{"compound": "a single Mn adatom on Ag(110)", "method": "r2SCAN+rVV10", "shortest distance to an Ag atom at the most stable adsorption site [Å]": 2.67, "elevation above the unadsorbed surface's outermost atom at the energetically lowest site [Å]": 1.21, "Bader charge at the most stable site [e]": 0.62, "abs(m_s) of the adatom from Hirshfeld partitioning, lowest-energy adsorption site [Bohr magnetons]": 4.89}